First-principles data

We ran r2SCAN+SOC on Al4SbSe3 (I4/mmm) and found that its E_form is -0.4 eV atom⁻¹.
When HfZrSnO6 (P3m1) is calculated with GGA-PBEsol, the E_form is -2.9 eV atom⁻¹.
When Hf2ZrSe4Te2 (Cm) is calculated with MS-B86bl (remark: doubtful: it includes the strain energy of another functional's geometry), the E_form is -1.2 eV atom⁻¹.
When CO2 (P42/mnm) (started as P41212) is calculated with RPA@r2SCAN, the E_form is -1.4 eV atom⁻¹.